First-principles data

Task: estimate the ωB97M-V/C-PCM//B3LYP-D4 result for the SiF3-NHSiF3 + H3PO4 reaction in water (Si–N bond breaking, silicon nitride cluster model) (3 further explicit waters, etchant at 1 mol/L, associative path) (remark: this method missed its lab check).
Answer: free energy of adduct intermediate IM3 with respect to the isolated reactants at 25 °C -8.7 kJ mol⁻¹, free energy of the fourth transition state (Si–N bond breaking with hydrogen transfer) with respect to the isolated reactants at 25 °C 7.7 kJ mol⁻¹ and relative Gibbs energy of the post-reaction complex (25 °C, separated reactants as zero) -10.7 kJ mol⁻¹

Q: What does ωB97M-V/SMD//B3LYP-D4 give for Sn silicate Sn-O scission by HF2⁻ (SnF3-OSi(OH)3 cluster, aqueous phase) (3 further explicit waters, etchant at 1 mol/L, a path on which the metal first binds the new group) (remark: this method missed its lab check; includes the metal's uptake of water; the metal may hold too few waters; forms with a further bridge, which can be much lower, were left out)?
A: The G(INT3) − G(separated reactants) at 25 °C with the bond intact and a new non-water group bound to the metal is -162.0 kJ mol⁻¹, the Gibbs free energy of the fourth transition state (Sn-O bond cleavage) relative to the separated reactants at 25 °C is -114.5 kJ mol⁻¹ and the relative Gibbs energy of the post-reaction complex (25 °C, separated reactants as zero) is -170.9 kJ mol⁻¹.

Task: estimate the PBE0-D3(BJ)/SMD//B3LYP-D4 result for the aqueous cleavage of the Ge-O bond of Ge(OH)F2-OSiH3 (a cluster model of SiGe's oxide) by HCl (3 further explicit waters, etchant at 1 mol/L, its parts already together, associative path) (remark: this method missed its lab check).
Answer: free energy of adduct intermediate IM3 with respect to the isolated reactants at 25 °C 7.3 kJ mol⁻¹, Gibbs free energy of the fourth transition state (Ge-O bond cleavage) relative to the separated reactants at 25 °C 24.6 kJ mol⁻¹ and relative Gibbs energy of the post-reaction complex (25 °C, separated reactants as zero) -0.3 kJ mol⁻¹

Q: What does ωB97M-V/SMD//B3LYP-D4 give for Si-O hydrolysis in Si(NH2)2(OH)-OSiH3 (SiON cluster model, aqueous, NH3-assisted) (3 further explicit waters, etchant at 1 mol/L, associative path) (remark: this method missed its lab check)?
A: The free energy of adduct intermediate IM3 with respect to the isolated reactants at 25 °C is -6.3 kJ mol⁻¹, the G(TS4) − G(separated reactants) at 25 °C (TS4 involving 2 H transfers) is 31.6 kJ mol⁻¹, the G_rel of the 4th intermediate (adduct, 25 °C, separated reactants as reference) is 17.5 kJ mol⁻¹, the Gibbs energy of the fifth transition state relative to the separated reactants (Si-O forms, 25 °C) is 60.8 kJ/mol, the free energy of intermediate 5 (adduct) at 25 °C with respect to the separated reactants is -15.2 kJ mol⁻¹ and the G_rel of the 6th TS (Si–O bond scission, T = 25 °C, zero at separated reactants) is 52.3 kJ mol⁻¹.

Task: estimate the r2SCAN-D4/SMD//B3LYP-D4 result for the aqueous-phase Si–N bond cleavage of Si(OSiH3)(NH2)2–NHSiH3 (silicon oxynitride cluster) by HF alongside HCl (3 further explicit waters, etchant at 1 mol/L, its parts already together, associative path) (remark: this method missed its lab check).
Answer: free energy of adduct intermediate IM3 with respect to the isolated reactants at 25 °C -126.9 kJ mol⁻¹, Gibbs free energy of the fourth transition state (Si-N bond cleavage) relative to the separated reactants at 25 °C -99.7 kJ mol⁻¹ and relative Gibbs energy of the post-reaction complex (25 °C, separated reactants as zero) -125.9 kJ mol⁻¹

Task: estimate the PBE0-D3(BJ)/SMD//B3LYP-D4 result for the aqueous cleavage of the Ti-O bond of Ti(OH)3-OTi(OH)3 (a cluster model of TiO2) by H3PO4 (1 further explicit water, etchant at 1 mol/L, a path on which the metal first binds the new group) (remark: this method missed its lab check; includes the metal's uptake of water; the metal may hold too few waters; forms with a further bridge, which can be much lower, were left out).
Answer: G(INT3) − G(separated reactants) at 25 °C with the bond intact and a new non-water group bound to the metal -8.9 kJ mol⁻¹ and relative Gibbs energy of the post-reaction complex (25 °C, separated reactants as zero) -8.9 kJ mol⁻¹

Q: What does r2SCAN-D4/SMD//B3LYP-D4 give for F⁻-induced Si–N bond scission in Si(NH2)2(OH)-NH2 (a cluster representing silicon nitride) in water (3 further explicit waters, etchant at 1 mol/L, associative path) (remark: this method missed its lab check)?
A: The free energy of adduct intermediate IM3 with respect to the isolated reactants at 25 °C is 22.1 kJ mol⁻¹.

Task: estimate the ωB97M-V/C-PCM//B3LYP-D4 result for the aqueous cleavage of the Si-O bond of Si(OSiH3)(OH)F-OSiH3 (a cluster model of SiO2) by water (helped by H3PO4) (3 further explicit waters, etchant at 1 mol/L, associative path) (remark: this method missed its lab check).
Answer: free energy of adduct intermediate IM3 with respect to the isolated reactants at 25 °C 55.0 kJ mol⁻¹

Q: What does ωB97M-V/C-PCM//B3LYP-D4 give for the aqueous cleavage of the Si-N bond of Si(OSiH3)(NH2)2-NHSiH3 (a cluster model of silicon oxynitride) by H2F3⁻ (3 further explicit waters, etchant at 1 mol/L, associative path) (remark: this method missed its lab check)?
A: The free energy of adduct intermediate IM3 with respect to the isolated reactants at 25 °C is -65.2 kJ mol⁻¹, the G_rel of the 4th intermediate (adduct, 25 °C, separated reactants as reference) is -22.6 kJ mol⁻¹, the ΔG‡ of TS5 measured from the separated reactants (H-transfer step, 25 °C) is -16.4 kJ mol⁻¹, the free energy of intermediate 5 (adduct) at 25 °C with respect to the separated reactants is -18.2 kJ mol⁻¹, the G_rel of the 6th TS (Si–N bond scission, T = 25 °C, zero at separated reactants) is -10.9 kJ mol⁻¹ and the relative Gibbs energy of the post-reaction complex (25 °C, separated reactants as zero) is -89.7 kJ mol⁻¹.

Q: What does r2SCAN-D4/SMD//B3LYP-D4 give for Si–O bond scission in Si(OH)F2-OSiH3, a molecular model of SiO2, via acidic hydrolysis with H3O⁺ in water (2 further explicit waters, etchant at 1 mol/L, associative path) (remark: this method missed its lab check; probably too high, as the hydronium must stay beside the bond)?
A: The free energy of adduct intermediate IM3 with respect to the isolated reactants at 25 °C is 68.2 kJ mol⁻¹, the Gibbs free energy of the fourth transition state (Si-O bond cleavage) relative to the separated reactants at 25 °C is 69.8 kJ mol⁻¹ and the relative Gibbs energy of the post-reaction complex (25 °C, separated reactants as zero) is 42.7 kJ mol⁻¹.

Task: estimate the PBE0-D3(BJ)/SMD//B3LYP-D4 result for Si–N bond cleavage in SiF3-NHSiH3 (a silicon nitride cluster model) by HF2⁻ with NH4⁺ in aqueous solution (3 further explicit waters, etchant at 1 mol/L, its parts already together, associative path) (remark: this method missed its lab check).
Answer: free energy of adduct intermediate IM3 with respect to the isolated reactants at 25 °C -45.2 kJ mol⁻¹ and G(TS4) − G(separated reactants) at 25 °C (TS4 involving 2 H transfers) -34.1 kJ mol⁻¹

Task: estimate the r2SCAN-D4/SMD//B3LYP-D4 result for F⁻-induced Si–N bond scission in SiF3-NHSi(NH2)3 (a cluster representing silicon nitride) in water (3 further explicit waters, etchant at 1 mol/L, associative path) (remark: this method missed its lab check).
Answer: free energy of adduct intermediate IM3 with respect to the isolated reactants at 25 °C -5.4 kJ mol⁻¹, TS4 Gibbs energy ΔG referenced to the separate reactants at 25 °C (transfer of hydrogen) -0.2 kJ mol⁻¹, G_rel of the 4th intermediate (adduct, 25 °C, separated reactants as reference) -55.2 kJ mol⁻¹, Gibbs free energy at 25 °C of the fifth transition structure (breaking Si–N bond) referenced to the infinitely separated reactants -30.5 kJ mol⁻¹ and relative Gibbs energy of the post-reaction complex (25 °C, separated reactants as zero) -56.8 kJ mol⁻¹